First-principles data

Task: estimate the B2GP-PLYP-D3(BJ)//ωB97X-D3(BJ) result for the ionizing electron–H$_{3}$PO$_{4}$ collision producing PO(OH)$_{2}$ + OH⁺ + 2e in the gas phase (parent molecule: phosphoric acid) (remark: not checked against measurements).
Answer: thermodynamic energy threshold E$_{thr}$ at 0 K 18.01 eV

Q: What does RPBE//rev-vdW-DF2 give for SiF2I2* ⟶ SiFI2* + F* at the Si-terminated (011) facet of IrSi (lattice constants b < a < c) (remark: only an estimate, as no saddle converged)?
A: The E$_{a}$,app (from the gas-phase reactant) is 0.96 eV.

Q: What does PBEsol on rescaled r²SCAN geometries give for a freestanding (001) thin film (t = 1.77 nm) of NbAs [I4$_{1}$md] (non-symmetric slab, 12 layers of atoms, niobium-terminated upper face decorated with ordered fluorine adatoms (8.3 nm⁻²), at 300 K, current parallel to the less resistive <100> axis in the film plane) (remark: not checked against measurements)?
A: The Sharvin conductance per unit width is 8.14 G₀/nm, the ballistic conductance per unit cross-sectional area is 0.360 ×10¹⁵ S/m², the ballistic conductance per unit area normalised by its bulk value is 6.62, the σ/σ$_{bulk}$ (same constant τ) is 5.13 and the ballistic conductance relative to the clean film along the same crystal direction is 1.06.

Q: What does ωB97M-V//ωB97X-D3(BJ) give for gaseous CuBr2 (name: copper dibromide) (remark: not checked against measurements; the double hybrid and the other functionals disagree; a ground state's spin is unsure)?
A: The adiabatic ionization potential is 9.99 eV.

Task: estimate the ωB97X-D3(BJ) result for gaseous InMe3(C2H4)⁻ (doublet, anion of: (ethylene)trimethylindium).
Answer: zero-point energy E$_{ZP}$ 4.188 eV

Q: What does ωB97M-V/SMD//B3LYP-D4 give for the aqueous cleavage of the Hf-O bond of Hf(OH)3-OAl(OH)2(H2O) (a cluster model of doped or mixed HfO2) by HF with H3O⁺ (with 3 extra waters treated explicitly, 1 mol L⁻¹ preassembled etchant, metal first coordinates the incoming group) (remark: this method missed its lab check; the metal has fewer neighbors than in many solids, so may react far more easily than its film; the metal may hold too few waters; ωB97M-V's barriers on metals are below measured ones; forms with a further bridge, which can be much lower, were left out)?
A: The gas-phase electronic contribution to ΔG‡ at 25 °C is 38.9 kJ/mol, the continuum solvation contribution to ΔG‡ at 25 °C is -11.7 kJ/mol, the zero-point energy contribution to the Gibbs free energy of activation at 25 °C is 8.7 kJ/mol, the thermal enthalpy contribution to ΔG‡ at 25 °C is -3.8 kJ/mol and the −TΔ‡S (25 °C) is 9.0 kJ/mol.

Q: What does rev-vdW-DF2 give for BN adsorbed on Ru(10-15)?
A: The sum of net atomic Bader charges over the adsorbate is -0.65 e, the ΔΦ$_{ads}$ at an area of 1.35 nm² per adsorbate is 0.12 eV and the upper end of the adsorbate's harmonic vibrational spectrum is 1130 cm⁻¹.

Q: What does LC-ωPBE-D3(BJ)/SMD//B3LYP-D4 give for the hydrolytic cleavage in water of the silicon–fluorine bond on a halogen-etched silicon surface modeled as a Si(SiH$_{3}$)$_{3}$–F cluster (extra explicit H2O: 6, medium: pure water, mechanism: associative) (remark: this method missed its lab check)?
A: The effective activation Gibbs energy at 25 °C (maximum rise above the lowest preceding minimum, reactants included) is 60.5 kJ/mol and the base-10 logarithm of the per-bond Eyring rate (s⁻¹) in neat water at 25 °C is 2.2.